Simulation summary

When the reaction Zr(NMe2)4 → C8H23N4Zr* + H* (by C-H scission; Zr(NMe2)4 = tetrakis(dimethylamido)zirconium) at a full inhibitor layer of butanethiol (bound by BuSH → C4H9S* + ½ H2; 6.1 per nm²) on bare copper(111) (in-plane cell area 1.48 nm², pressure of the gas 10 Pa) is calculated with transition-state theory on optB88-vdW//r²SCAN+rVV10 (remark: not checked against measurements; a surface atom is drawn up, over an unknown barrier; from a constrained structure, not a true saddle; the final products' energy is unknown; with estimated vibrations), the log10 of the site-normalised net rate (s⁻¹) at 150 °C, parallel reactions not considered is -31.3, the log10 of the site-normalised net rate (s⁻¹) at 250 °C, parallel reactions not considered is -26.2 and the log10 of the site-normalised net rate (s⁻¹) at 350 °C, parallel reactions not considered is -22.7.
When W(NtBu)2(NMe2)2 adsorbed on bare W(110) (coverage 0.67 per nm², reacted: split into WC10H24N3 (on W) and C2H6N (on W), 1 W-N bond opened) is calculated with r²SCAN+rVV10 (remark: this method missed its lab check; other products may be lower), the adsorption energy with surface reaction, referenced to the gas-phase molecule (exothermic negative) is -5.56 eV.
We ran PBEsol ΔSCF on r²SCAN+rVV10 geometries on fluorinated β-Ga2O3(010), with 2.9 terminal F and 8.7 bridging F per nm² (remark: its lab check passed, but had no case like this; the surface is metastable, as it has a lower form) and found that its oxygen 1s ionisation energy (interior line, approx. 5 Å below the surface, relative to vacuum, calibrated against a single measured line) is 537.90 eV.
We ran r²SCAN+rVV10 on the intra-sublayer S divacancy in free-standing 1T-phase monolayer SnS2 and found that its thermodynamically stable charge state with the Fermi level at mid-gap is 1 e.
When fcc Ir Σ3(111)[1-10] symmetrical tilt grain boundary with P solute (0.77 nm² per solute atom) is calculated with DFT-PBEsol (remark: the same calculation in r2SCAN missed its lab check), the minimum segregation energy over all sites, relative to a substitutional site in bulk Ir (negative if bound) is -0.20 eV.
We ran DFT-r2SCAN on an In atom (bonded to 5 O; 3.65 Å from the defect) at interstitial H (charge +1; as a hydroxyl; nearest metals In at 2.6 Å, In at 2.6 Å, Ga at 2.7 Å, In at 3.1 Å and Zn at 3.2 Å) in amorphous oxide with a metal composition of In:Ga:Zn = 10:1:1 (remark: not checked against measurements; a learned potential made the glass; without the cell's charged background, about 0.2 eV higher per unit of positive charge; with the core hole its sign may differ) and found that its initial-state ΔBE(In 1s) vs. the In mean in the defect-free film is 0.19 eV and its initial-state indium 1s core-electron binding energy minus that of the same atom without the defect is 0.00 eV.
When the solution-phase Si-Si bond oxidation of SiH2(OH)-SiH2F (Si cluster model, oxidizer: H2O2, solvent: water) (3 extra explicit H2O, [etchant] = 1 M, multistep oxidation pathway) is calculated with ωB97M-V/C-PCM//B3LYP-D4 (remark: this method missed its lab check), the Gibbs free energy of the reactant complex relative to the separated reactants at 25 °C is 16.1 kJ mol⁻¹, the relative Gibbs energy of the intermediate (bond unbroken, 25 °C, separated reactants = 0) is 36.2 kJ mol⁻¹, the G_rel of TS2 (Si–O formation, Si–Si and O–O scission, 2 × H transfer, 25 °C, zero at isolated reactants) is 72.1 kJ mol⁻¹ and the ΔG of the product complex vs. separated reactants (25 °C) is -560.2 kJ mol⁻¹.
When the surface dissociation step NHNH(ad) → 2 NH(ad) on ruthenium(0001) is calculated with optB88-vdW//rev-vdW-DF2 (remark: the same calculation in rev-vdW-DF2 missed its lab check), the E_a from the adsorbed reactant is 0.66 eV and the transition-state energy referenced to the vapour-phase reactant is -1.84 eV.